DFT results

rhombohedral Ta2W5 [R-3m, rhombohedral], (0001) facet, 6.4 Å thin film
functional: HSE06 hybrid DFT
remark: doubtful: it includes the strain energy of another functional's geometry
surface energy σ: 4.0 J m-2

tetragonal Sc4TiIn5 [P4/mmm, tetragonal], (110) facet, 4.4 Å thin film
functional: DFT-LDA
remark: doubtful: it includes the strain energy of another functional's geometry
surface energy σ: 1.3 J m-2

tetragonal CoPd4Al5 [P4/mmm, tetragonal], (110) facet, 8.5 Å thin film
functional: HISS
remark: doubtful: it includes the strain energy of another functional's geometry
surface energy σ: 1.5 J m-2

trigonal AuNiBi2 [P-3m1, trigonal], (10-10) facet, 3.8 Å thin film
functional: HSE06 hybrid DFT
remark: doubtful: it includes the strain energy of another functional's geometry
surface energy σ: 0.3 J m-2